Formula & Space group & System & Theory & Remark & Result \\
\hline
ScNbCo2Sb2 & Pmn21 & - & rVV10 & doubtful: it includes the strain energy of another functional's geometry & formation energy -0.51 eV/atom \\
Cd4ZnS4Se & Imm2 & - & DFT (LDA) & doubtful: it includes the strain energy of another functional's geometry & formation energy -0.66 eV/atom \\
In2GaAl4P7 & Imm2 & neutral In vacancy, 28-atom cell & vdW-DF-C09 & doubtful & net spin moment of the cell 0.998 μB \\
hexagonal lanthana & P-3m1, #164 & Sc_La, sublattice concentration 1/18 & DFT-r2SCAN & - & lattice constant a 3.913 Å; lattice constant c 6.152 Å; mean distance from the doped site to its 7 nearest neighbours 2.556 Å; change in volume per atom -0.730 % \\